Simulation summary

Calculations on ordered ZnSe$_{0.2}$Te$_{0.8}$ (Imm2) (biaxially strained by +2.25% in the (001) plane) with r2SCAN yield a total energy per atom referenced to zero strain of 5.688 meV atom⁻¹ and a half-trace of the in-plane stress tensor (compression negative) of 1.461 GPa.

Calculations on ordered Sn$_{0.25}$Ge$_{0.5}$Si$_{0.25}$O$_2$ (Pmmm) with HSE06 yield a calculated band gap of 3.1 eV.

Calculations on ordered Zr$_{0.25}$Ti$_{0.75}$Si$_{0.75}$Ge$_{0.25}$ (Pm) ((001) biaxial strain, ε$_∥$ = -4.5%, ε$_⊥$ = 0) with PBEsol yield a DOS near E$_F$ (about ±0.2 eV) of 0.330 states/eV per atom and a half-trace of the in-plane stress tensor (compression negative) of -20.17 GPa.

Calculations on a two-dimensional (2D) nanosheet of S3 Sb2 with PBE+D4 yield a conduction band minimum below the vacuum level of 5.1 eV.

With PBEsol, we obtain for Ge2 Si4 W3 (Fmm2) (under uniaxial strain of +1.2% in the [010] direction) an a-axis lattice constant of 4.579 Å, a unit cell dimension b of 13.92 Å, a unit-cell parameter c of 7.931 Å, a volumetric mass density of 10.63 g/cm³, an average distance from each atom to its closest neighbor of 2.613 Å and a minimum first-shell coordination distance d$_{min}$ of W of 2.614 Å.

Calculations on Ba3 Nb2 O9 Sr1 (P6$_3$/mmc) (under uniaxial strain of +0.75% in the [1$\bar{1}$00] direction) with PBEsol yield a reciprocal of the direction-averaged inverse hole effective mass of 2.286 m_e, a total energy per atom referenced to zero strain of 0.291 meV atom⁻¹ and a tension-positive uniaxial stress of 0.899 GPa.

Calculations on O3 Tl1 V1 (Pbcm) with r2SCAN yield a heat of formation of -2.1 eV/atom.

Calculations on ordered Ga$_{0.25}$Al$_{0.75}$As (P$\bar{3}$m1) with r2SCAN+rVV10 yield a DOS near E$_F$ (about ±0.2 eV) of 0.254 states/eV per atom.

With rev-vdW-DF2, we obtain for Al1 As2 B1 (C2/m) a DOS near E$_F$ (about ±0.2 eV) of 0.253 states/eV per atom.

With PBEsol, we obtain for Co2 Ni1 Si2 Ti1 (Pmc2$_1$) (under uniaxial strain of -1.5% in the [100] direction) a DOS near E$_F$ (about ±0.4 eV) of 0.672 states/eV per atom, a total energy per atom referenced to zero strain of 1.096 meV atom⁻¹ and a tension-positive uniaxial stress of -2.236 GPa.

With r2SCAN, we obtain for 2H-SiC (under uniaxial strain of -1% in the [0001] direction) a calculated band gap of 2.7 eV. Experimentally, unstrained SiC (2H, P63mc) has a band gap of 3.3 eV (298 K, indirect, approximate).

Calculations on pyrochlore Bi2Sn2O7 (Fd-3m) with SevenNet-l3i5 (machine-learned potential) yield a cell volume per atom of 14 Å^3/atom.